Simulation summary

Ta2VRe2 (space group Cmcm); Ziman's formula (on r2SCAN's electron-phonon coupling, with PBEsol's spin-orbit correction); relative increase in electron-phonon resistivity with temperature at 300 K in r²SCAN (spin-orbit correction included, if any) 0.381 % per K
ordered ZnHf0.5Ti0.5N2 (space group Pm); DFT-r2SCAN; ΔH_f -1.09 eV atom⁻¹
In3S4 (space group Fd-3m); r2SCAN+rVV10; total magnetic moment per atom 0.00 μB per atom
PtSnS4 (space group P2/c); r2SCAN+rVV10; total magnetic moment per atom 0.00 μB per atom